LAK on r2SCAN geometries run on a-Ga-Zn-O (cation ratio Ga:Zn = 1:5), Zn atom (bonded to 4 O; 3.77 Å from the defect) at an O vacancy holding two H (charge +2; as one H on metal and a hydroxyl; the missing O was bonded to 4 Zn; nearest metals Zn at 1.9 Å, Zn at 1.9 Å, Zn at 2.3 Å, Zn at 2.9 Å and Zn at 3.1 Å) (remark: such values missed their lab check; a learned potential made the glass; the sign means little, as η is near 1) finished: electric quadrupole interaction constant C_Q(⁶⁷Zn) = 18.5 MHz
DFT (r2SCAN) run on a-Ga-Zn-O (cation ratio Ga:Zn = 1:2), Zn atom (bonded to 4 O; 3.99 Å from the defect) at an O vacancy holding two H (charge +2; as one H on metal and a hydroxyl; the missing O was bonded to 1 Ga and 3 Zn; nearest metals Ga at 1.7 Å, Zn at 2.3 Å, Zn at 2.8 Å, Zn at 3.0 Å and Zn at 3.4 Å) (remark: such values missed their lab check; a learned potential made the glass) finished: electric quadrupole interaction constant C_Q(⁶⁷Zn) = -6.8 MHz, asymmetry parameter η of the electric field gradient tensor = 0.80